Task: estimate the r²SCAN result for MgTe in R3m, rhombohedral.
Answer: static k value 7.3
Experimentally, MgTe (β, wurtzite, P63mc) has a static permittivity of 6.1.

Task: estimate the r²SCAN result for ZnInGaS₄ in I4̄, tetragonal (on the lattice of ZnInGaSe4).
Answer: static k value 9.6

Q: What does r²SCAN give for CsPbIrH₆ in P3m1, trigonal (on the lattice of RbPbIrH6)?
A: The static k value is 20.8.

Q: What does PBEsol give for Li₂ScO₆I in R3̄, rhombohedral (at 8 GPa)?
A: The static k value is 17.8.

Q: What does r²SCAN give for Sr₂LaNbO₆ in R3̄, rhombohedral (on the lattice of Ba2LaNbO6)?
A: The static k value is 80.2.
Measurements on unstrained Sr(La0.5Nb0.5)O3 (alloy, P21/c) find a static permittivity of 27.5 (ceramic, at 8.3 GHz).

Task: estimate the r²SCAN result for Zn3HgW2O8 in P1 (+2.4% uniaxial strain along [001], other dimensions held).
Answer: static k value 18.7

Q: What does PBEsol give for Cs₂PdH₄ in P4₂/mnm, tetragonal?
A: The static k value is 6.3.

Task: estimate the r²SCAN result for Be₃Zn₃S₅Se in P3m1, trigonal (+2% biaxial strain in the (0001) plane).
Answer: static k value 8.5

Q: What does PBEsol give for Mg2Zn2S3Se in Pm (+1.6% uniaxial strain along [010], other dimensions held)?
A: The static k value is 8.2.

Task: estimate the r²SCAN+D3(BJ) result for AsSe₃S₂F in P1, triclinic.
Answer: static k value 7.2

Q: What does PBEsol give for hexagonal beta-CuCNS (+1% biaxial strain in the (10-10) plane, other dimensions held)?
A: The static k value is 5.6.

Q: What does r²SCAN give for La₂Au₂S₅O in P1, triclinic (remark: doubtful)?
A: The static k value is 17.3.